Relaxed structures from a DFT study of the aqueous cleavage of the Si-Si bond of SiH-Si at a corner of a ten-atom cage cut from silicon and capped with H, as on a (111) face (a cluster model of silicon) by water (helped by H3PO4); 3 further explicit waters

They can include metastable forms and fragments. Learned potentials proposed many of the starting structures.

The reactants' complex (27 H, 8 O, 1 P and 10 Si atoms, singlet), relaxed in B3LYP-D4 in a continuum of water:
46
pbc="F F F"
Si 0.838 -2.403 -0.506
Si 2.425 -0.958 -1.453
Si 2.319 -1.256 -3.781
Si 0.174 -0.682 -4.551
Si -1.411 -2.069 -3.51
Si -1.317 -1.766 -1.182
Si -1.845 0.486 -0.782
Si -0.182 1.866 -1.692
Si 2.004 1.313 -1.047
Si -0.279 1.562 -4.021
O -2.662 2.797 2.736
O 0.133 0.843 4.349
P 0.618 1.234 2.897
O 0.314 0.011 1.961
O 2.176 1.303 3.006
O 0.047 2.522 2.418
O -1.683 -1.425 2.781
O -2.497 0.668 4.375
O 3.434 -0.921 2.549
H 0.978 -2.491 0.971
H 1.09 -3.767 -1.055
H 3.791 -1.313 -0.966
H 2.612 -2.673 -4.133
H 3.337 -0.4 -4.452
H 0.107 -0.87 -6.03
H -2.775 -1.737 -4.011
H -1.134 -3.492 -3.855
H -2.332 -2.644 -0.526
H -3.107 0.774 -1.525
H -2.106 0.768 0.649
H -0.464 3.294 -1.366
H 2.933 2.099 -1.91
H 2.287 1.687 0.358
H -1.63 1.929 -4.531
H 0.716 2.442 -4.696
H -3.083 2.56 1.896
H -1.691 2.754 2.553
H -0.868 0.794 4.462
H -0.474 -0.574 2.228
H 2.674 0.433 2.84
H -2.146 -0.781 3.366
H -2.336 -1.679 2.11
H -2.718 1.464 3.818
H -3.026 0.729 5.185
H 3.996 -0.845 1.761
H 2.765 -1.584 2.31

The products' complex (27 H, 8 O, 1 P and 10 Si atoms, singlet), relaxed in B3LYP-D4 in a continuum of water:
46
pbc="F F F"
Si 1.226 -2.713 -3.455
Si 2.599 -1.643 -1.878
Si 2.798 -3.014 0.019
Si 0.717 -3.568 0.96
Si -0.689 -4.491 -0.679
Si -0.904 -3.067 -2.532
Si -1.908 -1.036 -1.872
Si -0.42 0.754 -2.199
Si 1.736 0.479 -1.309
Si -0.246 -1.686 1.975
O -1.057 2.201 -1.652
O -2.921 3.577 1.198
P -1.495 3.481 1.598
O -1.225 2.081 2.273
O -0.457 3.641 0.426
O -1.107 4.613 2.606
O 1.266 4.394 3.592
O 1.324 1.714 2.911
O -3.624 2.563 -1.228
H 1.125 -1.89 -4.692
H 1.827 -4.025 -3.826
H 3.96 -1.455 -2.46
H 3.644 -2.331 1.038
H 3.493 -4.271 -0.378
H 0.939 -4.594 2.022
H -0.116 -5.793 -1.124
H -2.031 -4.76 -0.093
H -1.777 -3.725 -3.547
H -3.109 -0.797 -2.722
H -2.372 -1.127 -0.463
H -0.225 0.825 -3.679
H 2.615 1.528 -1.9
H 1.757 0.659 0.165
H 0.574 -1.273 3.145
H -1.626 -1.98 2.442
H -0.16 4.575 2.99
H -0.301 -0.558 1.019
H -3.474 2.913 -0.313
H -0.268 1.896 2.516
H -0.628 3.057 -0.384
H 1.931 4.906 3.106
H 1.456 3.45 3.384
H 1.831 1.444 2.128
H 1.484 1.02 3.571
H -2.058 2.293 -1.592
H -4.108 1.732 -1.108

An intermediate (27 H, 8 O, 1 P and 10 Si atoms, singlet), relaxed in B3LYP-D4 in a continuum of water:
46
pbc="F F F"
Si 1.632 -3.812 1.784
Si -0.702 -3.983 1.661
Si -1.676 -3.046 3.579
Si -1.118 -0.772 3.666
Si 1.202 -0.699 3.974
Si 2.222 -1.561 2.046
Si 1.592 -0.27 0.179
Si -0.422 -0.895 -0.852
Si -1.428 -2.942 -0.318
Si -1.653 0.125 1.555
O -1.462 0.279 -1.584
O 1.08 2.439 -1.939
P 0.476 2.576 -3.362
O -0.884 1.848 -3.426
O 1.493 2 -4.362
O 0.278 4.051 -3.775
O -0.321 3.474 -0.04
O 1.916 -0.472 -4.07
O -1.147 5.265 -2.062
H 2.248 -4.367 0.544
H 2.151 -4.611 2.932
H -1.08 -5.426 1.566
H -3.155 -3.227 3.499
H -1.211 -3.794 4.784
H -1.783 -0.161 4.861
H 1.632 -1.472 5.175
H 1.668 0.705 4.171
H 3.707 -1.462 2.18
H 2.724 -0.327 -0.799
H 1.523 1.141 0.648
H 0.127 -1.24 -2.247
H -2.903 -2.731 -0.237
H -1.224 -3.935 -1.421
H -1.394 1.61 1.771
H -3.167 0.122 1.608
H -2.056 0.741 -0.969
H -1.114 1.16 -2.663
H 0.534 2.807 -1.157
H -0.331 4.592 -3.124
H 1.693 0.978 -4.261
H 0.244 3.946 0.595
H -0.807 2.816 0.494
H 2.776 -0.626 -3.644
H 1.253 -0.785 -3.415
H -1.041 4.692 -1.27
H -2.094 5.244 -2.275

An intermediate (27 H, 8 O, 1 P and 10 Si atoms, singlet), relaxed in B3LYP-D4 in a continuum of water:
46
pbc="F F F"
Si 1.625 -3.581 2.169
Si -0.681 -3.842 1.834
Si -1.72 -2.423 3.386
Si -1.35 -0.153 2.925
Si 0.971 0.192 2.749
Si 2.219 -1.399 1.545
Si 2.046 -1.386 -0.793
Si -0.121 -1.792 -1.613
Si -1.251 -3.494 -0.422
Si -2.553 0.383 0.966
O -1.039 -0.387 -1.684
O 1.042 2.375 -0.87
P 0.718 2.585 -2.374
O -0.549 1.8 -2.777
O 1.953 2.121 -3.166
O 0.508 4.074 -2.71
O -0.591 3.458 0.81
O 1.858 0.048 -4.605
O -0.92 5.387 -1.119
H 2.407 -4.561 1.363
H 1.936 -3.832 3.606
H -1.06 -5.255 2.143
H -3.187 -2.701 3.399
H -1.201 -2.826 4.727
H -1.722 0.57 4.188
H 1.575 0.182 4.116
H 1.265 1.54 2.184
H 3.66 -1.178 1.874
H 2.897 -2.514 -1.279
H 2.595 -0.137 -1.383
H 0.001 -2.245 -3.027
H -2.723 -3.305 -0.566
H -0.904 -4.763 -1.129
H -2.669 1.889 1.195
H -3.937 0.012 1.464
H -1.594 -0.155 -0.83
H -0.723 0.865 -2.329
H 0.395 2.77 -0.184
H -0.117 4.636 -2.075
H 1.891 1.25 -3.731
H -0.189 3.652 1.673
H -1.364 2.884 0.999
H 2.413 -0.669 -4.257
H 0.962 -0.327 -4.652
H -0.928 4.793 -0.331
H -1.845 5.455 -1.408

An intermediate (27 H, 8 O, 1 P and 10 Si atoms, singlet), relaxed in B3LYP-D4 in a continuum of water:
46
pbc="F F F"
Si -0.083 1.012 -4.724
Si 1.315 -0.617 -3.785
Si 3.255 0.396 -2.944
Si 2.618 1.858 -1.232
Si 1.381 3.562 -2.257
Si -0.597 2.628 -3.105
Si -1.953 1.651 -1.448
Si -1.319 -0.507 -0.81
Si 0.158 -1.786 -2.102
Si 1.091 0.732 0.168
O -0.801 -2.88 3.648
O -0.947 -0.692 4.871
P -0.73 0.555 4.058
O -1.083 1.849 4.925
O 0.838 0.624 3.757
O -1.509 0.725 2.78
O -1.407 -0.887 0.928
O 1.206 -2.698 2.053
O -2.84 -2.876 1.935
H 0.594 1.652 -5.888
H -1.336 0.381 -5.229
H 1.679 -1.611 -4.84
H 3.978 1.09 -4.05
H 4.166 -0.666 -2.426
H 3.845 2.448 -0.608
H 1.023 4.624 -1.271
H 2.12 4.23 -3.367
H -1.417 3.701 -3.746
H -3.358 1.67 -1.969
H -1.957 2.517 -0.235
H -2.607 -1.29 -1.04
H -0.586 -2.9 -2.772
H 1.147 -2.443 -1.201
H 1.981 -0.29 0.856
H 0.955 1.743 1.295
H 0.011 -2.798 3.026
H -1.608 -2.942 3.057
H -0.871 -1.979 4.178
H -0.685 1.862 5.812
H 1.064 1.167 2.973
H -1.402 -0.163 1.72
H -2.024 -1.628 1.203
H 1.322 -1.818 1.646
H 2.053 -2.884 2.49
H -2.963 -3.673 1.393
H -3.721 -2.648 2.275

An intermediate (27 H, 8 O, 1 P and 10 Si atoms, singlet), relaxed in B3LYP-D4 in a continuum of water:
46
pbc="F F F"
Si -0.036 1.03 -4.724
Si 1.381 -0.591 -3.799
Si 3.298 0.437 -2.926
Si 2.624 1.865 -1.199
Si 1.369 3.567 -2.205
Si -0.587 2.616 -3.087
Si -1.934 1.593 -1.451
Si -1.255 -0.556 -0.827
Si 0.234 -1.804 -2.14
Si 1.118 0.691 0.186
O -0.827 -2.846 3.722
O -0.822 -0.687 4.922
P -0.672 0.599 4.086
O -0.986 1.796 5.071
O 0.872 0.785 3.811
O -1.48 0.654 2.832
O -1.37 -0.968 0.914
O 1.267 -2.759 2.009
O -2.929 -2.831 1.859
H 0.638 1.696 -5.875
H -1.277 0.387 -5.245
H 1.768 -1.564 -4.866
H 4.02 1.16 -4.012
H 4.219 -0.619 -2.413
H 3.835 2.46 -0.55
H 0.987 4.606 -1.205
H 2.111 4.262 -3.296
H -1.418 3.686 -3.717
H -3.335 1.583 -1.981
H -1.963 2.445 -0.228
H -2.528 -1.36 -1.066
H -0.502 -2.911 -2.828
H 1.23 -2.465 -1.249
H 2.027 -0.315 0.87
H 0.956 1.693 1.321
H -0.051 -2.823 3.1
H -1.618 -2.903 3.143
H -0.835 -1.627 4.39
H -1.903 1.833 5.398
H 1.074 1.194 2.938
H -1.344 -0.273 1.681
H -2.029 -1.687 1.186
H 1.435 -1.884 1.614
H 2.111 -3.008 2.419
H -3.054 -3.624 1.313
H -3.823 -2.539 2.103
